Calculated properties

We ran a mean-field microkinetic model on rev-vdW-DF2 (worse than guessing on published processes) on thermal ALD of MoSi2 on Mo/Si-terminated tetragonal MoSi2(110) from Mo(C6H6)2, then SiHCl3, then H2 (doses: 10 Pa for 2 s then 100 Pa for 10 s then 100 Pa for 10 s, with 5 s purges) (remark: this model missed its lab check; the model has no sink for the precursor's carbon, so any that stays limits growth; no sign that the precursor is stable; some by-products' volatility is assumed; the precursor may go on decomposing, so the real window may end far lower; the film may be impure) and found that its top of the ALD temperature window over a 50 to 400 °C sweep is 275 °C. When thermal three-pulse ALD of Rh on Rh(111): Rh(MeCp)(chd) first, O2 second, NH3 third (doses: 10 Pa for 2 s then 100 Pa for 10 s then 100 Pa for 10 s, with 5 s purges, chd: 1,3-cyclohexadiene) is calculated with a mean-field microkinetic model on optB88-vdW//rev-vdW-DF2 (worse than guessing on published processes) (remark: this model missed its lab check; depends on steps whose barriers are unknown; the model has no sink for the precursor's carbon, so any that stays limits growth; no sign that the precursor is stable), the top of the ALD temperature window over a 50 to 400 °C sweep is 400 °C. We ran a mean-field microkinetic model on rev-vdW-DF2 (worse than guessing on published processes) on thermal ALD of Ir on Ir(100) from Ir(EtCp)(cod), then N2H4 (doses: 10 Pa for 2 s then 100 Pa for 10 s, with 5 s purges, cod: 1,5-cyclooctadiene) (remark: this model missed its lab check; the model has no sink for the precursor's carbon, so any that stays limits growth; no sign that the precursor is stable; rests on which adsorbates are assumed to crowd each other; the precursor may go on decomposing, so the real window may end far lower; the film may be impure) and found that its top of the ALD temperature window over a 50 to 400 °C sweep is 400 °C.